Simulation summary

formula  system  method  remark  result
MeOH adsorbed on aminated monoclinic HfO2(001), with 3.8 bridging NH2 and 3.8 bridging OH per nm²  coverage 0.95 per nm², intact  rev-vdW-DF2//r2SCAN+rVV10  not checked against measurements; the surface is metastable, as it has a lower form  adsorption energy E_ads (negative = exothermic) -0.88 eV
H2S on Si(111) terminated by one F atom per surface Si atom  coverage 0.87 per nm², intact  rev-vdW-DF2//r2SCAN+rVV10  not checked against measurements; an idealized termination  adsorption energy E_ads (negative = exothermic) -0.15 eV
adsorbed N2H4 on Mo(110) with preadsorbed NH at 7.1 per nm²  1.12 nm² cell  r2SCAN+rVV10//rev-vdW-DF2  the same calculation in rev-vdW-DF2 missed its lab check on clean surfaces; the layer has a lower arrangement that the search missed; the search may have missed a lower arrangement of the layer  E_ads (negative if bound) -1.06 eV; change in adsorption energy relative to the clean surface (positive = weaker binding) 0.81 eV
Hf(OMe)4 adsorbed on β-Si3N4(0001) with 6.0 F and 6.0 NH per nm²  coverage 0.67 per nm², intact  rev-vdW-DF2//r2SCAN+rVV10  not checked against measurements; counts from the monomer, though the vapour can be largely dimers; at best metastable, as a reacted form is lower in r2SCAN+rVV10  adsorption energy E_ads (negative = exothermic) -0.69 eV
H2(ads) on H-precovered Ru(0001) with an H areal density of 7.9 × 10^14 cm⁻²  1.02 nm² cell  r2SCAN+rVV10//rev-vdW-DF2  the same calculation in rev-vdW-DF2 missed its lab check on clean surfaces  E_ads (negative if bound) -0.68 eV
SiI3OH on Si-terminated tetragonal MoSi2(112)  -  r2SCAN+rVV10//rev-vdW-DF2  the same calculation in rev-vdW-DF2 missed its lab check  E_ads (negative if bound) -0.89 eV; formation energy ΔEf with respect to gaseous H2O, SiH4, HI and H2 -3.85 eV
HF adsorbed on the clean Co(0001) surface  coverage 1.19 per nm², intact  rev-vdW-DF2  the same calculation in r2SCAN+rVV10 missed its lab check  adsorption energy E_ads (negative = exothermic) -0.16 eV
SiF4 on substrate-free graphene  coverage 0.77 per nm², intact  rev-vdW-DF2//r2SCAN+rVV10  not checked against measurements  adsorption energy E_ads (negative = exothermic) -0.21 eV
acetic acid adsorbed on fluorinated bixbyite Y2O3(111), with 3.1 bridging F per nm²  coverage 0.52 per nm², intact  r2SCAN+rVV10  not checked against measurements; at best metastable, as a reacted form is lower in r2SCAN+rVV10  adsorption energy E_ads (negative = exothermic) -1.39 eV
SiBr3I on the Si-terminated (111) surface of C54-phase TiSi2  -  rev-vdW-DF2  this method missed its lab check  E_ads (negative if bound) -0.54 eV; formation energy ΔEf with respect to gaseous HBr, SiH4, HI and H2 -3.45 eV
HfCp2Cl2 adsorbed on hydroxylated monoclinic ZrO2(-111), with 4.5 bridging OH per nm²  coverage 0.75 per nm², intact  r2SCAN+rVV10  not checked against measurements; partly dissociated, with a bond stretched by over 18%; at best metastable, as a reacted form is lower in r2SCAN+rVV10; a bond of the surface opens  adsorption energy E_ads (negative = exothermic) -1.54 eV
Br atom adsorbed on the Si-terminated Mo5Si3(110) surface  -  optB88-vdW//rev-vdW-DF2  the same calculation in rev-vdW-DF2 missed its lab check  E_ads (negative if bound) -3.47 eV; formation energy ΔEf with respect to gaseous HBr and H2 -1.84 eV